Simulation summary

[r2SCAN ΔSCF on r2SCAN+rVV10 geometries] amorphous SiO2 with 4.1 OH groups/nm², C atom (in C4H10O2Si; bonded to 2 H, O and C; one of 2 alike) of the adsorbed product of the step O-H* + O-Si(OEt)3* → (O)2Si(OEt)2* + EtOH (earlier: Si(OEt)4 binds at O-H and loses OEt as EtOH), surface coverage 0.69 nm⁻² (remark: not checked against measurements; one small patch, and a learned potential made the glass; the surface is metastable, as it has a lower form; the product may have lower forms): core-level C 1s binding-energy shift (relative to C bonded to 2 H, O and C in gaseous Si(OEt)4) = 0.22 eV, initial-state part of the C 1s shift (relative to C bonded to 2 H, O and C in gaseous Si(OEt)4) = 0.76 eV, final-state (screening) part of the C 1s shift (relative to C bonded to 2 H, O and C in gaseous Si(OEt)4) = -0.54 eV